Calculated properties

We ran r²SCAN on a neutral Zn vacancy defect in Fe2ZnGa (#123) (32-atom cell) and found that its mean radial displacement of the defect's first coordination shell (positive outward) is -0.056 Å and its max. displacement of host atoms is 0.187 Å. When neutral antisite Pt on the Sn sublattice in Pt4Sn (#15) (30-atom cell) is calculated with r²SCAN, the mean radial displacement of the defect's first coordination shell (positive outward) is -0.018 Å and the max. displacement of host atoms is 0.063 Å.